Simulation summary

gas-phase reaction between SiH₃N(CH₃)₂ and atomic H yielding SiH₃N(CH₂)(CH₃) and H₂ by abstraction
functional: ωB97X-D3(BJ)
ΔS‡(298 K, 1 bar) relative to separated reactants on the doublet surface: -91.2 J/(mol K)
ΔZPE‡ (doublet, relative to separated reactants): -6.1 kJ/mol

formation of RuO₂(OHCH₂O)(OH) from RuO₄ and CH₃OH via gas-phase addition
functional: ωB97X-D3(BJ)
remark: spin-contaminated
activation entropy at 298 K and 1 bar relative to the separated reactants on the singlet surface: -127.5 J/(mol K)
zero-point energy correction to the activation enthalpy from separated reactants (singlet pathway): -12.4 kJ/mol

the gas-phase protolysis RhCl(PF3)2 + HCOOH → Rh(HCOO)(PF3)2 + HCl
functional: ωB97X-D3(BJ)
activation entropy at 298 K and 1 bar relative to the separated reactants on the singlet surface: -185.5 J/(mol K)
zero-point energy correction to the activation enthalpy from separated reactants (singlet pathway): -8.9 kJ/mol

gas-phase protolysis Rh(CH2CHCHCH2)Cp + N2H4 → Rh(CH2CHCHCH2)(NH2NH) + CpH
functional: ωB97X-D3(BJ)
activation entropy at 298 K and 1 bar relative to the separated reactants on the singlet surface: -181.0 J/(mol K)
zero-point energy correction to the activation enthalpy from separated reactants (singlet pathway): -9.1 kJ/mol

insertion channel of the gas-phase SiF₂ + PtCl₂(CO)₂ reaction leading to Pt(SiClF₂)Cl(CO)₂
functional: ωB97X-D3(BJ)
activation entropy at 298 K and 1 bar relative to the separated reactants on the singlet surface: -159.5 J/(mol K)
zero-point energy correction to the activation enthalpy from separated reactants (singlet pathway): 2.3 kJ/mol

the gas-phase oxidative addition Ru(CH2CHCHCH2)(CO)2 + SiH2Cl2 → Ru(CH2CHCHCH2)(SiH2Cl)Cl(CO)2
functional: ωB97X-D3(BJ)
activation entropy at 298 K and 1 bar relative to the separated reactants on the singlet surface: -197.0 J/(mol K)
zero-point energy correction to the activation enthalpy from separated reactants (singlet pathway): 5.5 kJ/mol

gas-phase oxidative addition of CH₄ to RhCl(CO) to form RhH(CH₃)Cl(CO)
functional: ωB97X-D3(BJ)
entropy of activation at 298 K and 1 bar relative to the separated reactants on the triplet path: -103.4 J/(mol K)
zero-point energy contribution to the activation enthalpy relative to the separated reactants on the triplet pathway: -9.0 kJ/mol

gas-phase reaction MoOCl4 + Si(CH3)(OSiH3)3 → MoO(CH3)Cl3 + SiCl(OSiH3)3, second reactant: a molecular model of a methyl; surface modeled: a low-k organosilicate
functional: ωB97X-D3(BJ)
activation entropy at 298 K and 1 bar relative to the separated reactants on the singlet surface: -209.7 J/(mol K)
zero-point energy correction to the activation enthalpy from separated reactants (singlet pathway): 5.4 kJ/mol

the gas-phase reaction Si(CH3)3(NHSi(CH3)3) + SiF(OSiH3)3 → SiF(CH3)3 + Si(CH3)3(NHSi(OSiH3)3), second reactant: a molecular model of a fluoride; surface modeled: silica
functional: ωB97X-D3(BJ)
activation entropy at 298 K and 1 bar relative to the separated reactants on the singlet surface: -257.6 J/(mol K)
zero-point energy correction to the activation enthalpy from separated reactants (singlet pathway): 14.7 kJ/mol

reaction of IrF₆ with CH₃OH to form Ir(CH₃O)F₅ and HF in the gas phase
functional: ωB97X-D3(BJ)
activation entropy at 298 K and 1 bar (from separated reactants, quartet path): -118.3 J/(mol K)
zero-point contribution to the activation enthalpy (from separated reactants, quartet path): -11.3 kJ/mol

gas-phase oxidative addition of CH₃OH to Ir(acac) to form IrH(CH₃O)(acac), acac: acetylacetonate
functional: ωB97X-D3(BJ)
activation entropy at 298 K and 1 bar relative to the separated reactants on the singlet surface: -163.3 J/(mol K)
zero-point energy correction to the activation enthalpy from separated reactants (singlet pathway): -6.7 kJ/mol

gas-phase reaction MoOF4 + Si(OH)2(OSiH3)2 → Mo(OSi(OH)(OSiH3)2)(OH)F4, second reactant: a molecular model of a geminal silanol; surface modeled: silica
functional: ωB97X-D3(BJ)
activation entropy at 298 K and 1 bar relative to the separated reactants on the singlet surface: -193.2 J/(mol K)
zero-point energy correction to the activation enthalpy from separated reactants (singlet pathway): -5.3 kJ/mol